crystal  space group  method  energy of formation [eV per atom]
Ti5Mo  #2  SevenNet-l3i5 (machine-learned potential)  -0.06